{"compound": "monoclinic sodium bisulfate", "space_group": "P2_1/c", "system": "V_O (q = 0), 4e site (0.28, 0.07, 0.13), under O-rich conditions", "method": "r2SCAN meta-GGA", "unrelaxed formation energy E_f [eV]": 5.12, "change in total magnetic moment [μ_B]": 0.0}
{"compound": "hexagonal Pr5Sn3 (10-10)", "space_group": "P6_3/mcm", "system": "outermost layer Pr, subsurface Pr and Sn", "method": "r2SCAN meta-GGA", "workfunction [eV]": 2.79}
{"compound": "rhombohedral La3YO6", "space_group": "R-3", "system": "V_La", "method": "r2SCAN with HSE06 band edges", "ZPL energy for electron capture by the -2 charge state [eV]": 3.65, "Franck–Condon shift for electron capture at charge -2 [eV]": 1.19, "average vibrational quantum for electron capture by a centre of charge -2 [meV]": 44, "lower limit of the Huang-Rhys parameter for electron capture at q = -2": 27.2, "classical barrier for nonradiative electron capture in the -2 charge state [eV]": 1.28, "emission peak energy for radiative electron capture in charge state -2 [eV]": 2.46}
{"compound": "tetragonal La2MnAgAs2O2", "space_group": "P-4m2", "system": "V_Mn (q = 0), manganese-rich environment", "method": "r2SCAN meta-GGA", "unrelaxed formation energy E_f [eV]": 2.44, "change in total magnetic moment [μ_B]": -7}